Computed values

* w-Al₀.₇₅Sc₀.₂₅N with 6.25% Hf and 2.08% compensating vacancies on the cation sublattice, zero external stress, random alloy modelled by one Al₃₂Sc₁₂Hf₃N₄₈ SQS, no domain walls: r2SCAN+rVV10 (remark: this method missed its lab check) piezoelectric constant d33 20.8 pm/V, piezoelectric constant d31 -7.3 pm/V, piezoelectric constant d15 -2.0 pm/V, piezoelectric constant d33,f of a clamped film (along c) 12.39 pm/V
* β-Si3N4(0001) with 6.0 NH2 and 6.0 NH per nm², band of the rock of CH3 bonded to Si (mixed with the antisymmetric Si-C stretch of CH3 bonded to Si; the 2nd highest in wavenumber of 3 such; 2 modes per cell) at the reacting site after the step N-H* + SiMe2(NMe2)2 → N-SiMe2(NMe2)* + HNMe2, 1.5 nm² cell: PBEsol (remark: such values missed their lab check in r2SCAN+rVV10; the product may have lower forms) harmonic wavenumber (intensity-weighted mean) 760 cm-1
* CH₃CHCH(a) → CH₂CHCH(a) + H(a) on NiAl(110)-Al/Ni: harmonic transition-state theory on optB88-vdW//rev-vdW-DF2 (remark: the same calculation in rev-vdW-DF2 missed its lab check on barriers) log10 of the forward rate constant in s⁻¹ (200 °C) -0.6, log10 of the forward rate constant in s⁻¹ (300 °C) 1.7, log10 of the forward rate constant in s⁻¹ (400 °C) 3.3, log10 of the backward rate constant in s⁻¹ (300 °C, per site at unit coverages) 4.1
* AlN (aluminium nitride) (P6₃mc, No. 186), WZ structure, constant hydrostatic P = 4 GPa, (0001)[1-100] shear loading, other σij relaxed, stress and strain referenced to the unsheared crystal at P: r²SCAN (remark: not checked against measurements) ideal shear strength (first peak of the true stress) 21.5 GPa, engineering shear strain at the peak stress 28 %